At the r2SCAN-D4/SMD//B3LYP-D4 level, aqueous-phase Si–H scission of Si(OH)F2-H by HF (3 further explicit waters, etchant at 1 mol/L, associative path) (remark: this method missed its lab check) shows an overall free-energy barrier ΔG‡ (25 °C, largest climb from the reactants or any earlier minimum) of 42.4 kJ/mol and a per-bond log10 TST rate (rate in s⁻¹) for 1 M etchant at T = 25 °C of 5.4.

At the RPBE level, Mo on Si's site in CoSi (space group P213) (remark: not checked against measurements) shows a ΔE_f relative to the most stable Mo site (Co-rich limit set by E_f = 0 for a native defect) of 0.00 eV, a ΔE_f relative to the most stable Mo site (Si-rich limit set by E_f = 0 for a native defect) of 2.01 eV and a defect formation energy relative to the lowest-energy Mo site, with chemical potentials halfway between their extremes of 0.29 eV.

At the HISS level, a substitutional nitrogen impurity (N_O) in amorphous In-Ga-Zn-O of composition In:Ga:Zn = 5:1:3 (at an O site originally bonded to Ga at 1.92 Å, Zn at 2.14 Å, In at 2.26 Å, In at 2.28 Å) (remark: a learned potential made the glass; not checked against measurements, and a related check on crystals missed; one site in one model) shows a transition level ε(1+/1−) measured down from the CBM of 0.87 eV and a transition level ε(1+/1−) measured from the VBM of 2.18 eV.

At the r2SCAN+rVV10//rev-vdW-DF2 level, dissociation of adsorbed N2H4 into 2 adsorbed NH2 on Mo(110) at a F precoverage of 10.7 nm⁻² (1.12 nm² cell) (remark: the same calculation in rev-vdW-DF2 missed its lab check on clean surfaces' barriers; the layer has a lower arrangement that the search missed; any barrier to entering the layer is left out) shows a transition-state energy relative to the gas-phase reactant of -1.45 eV.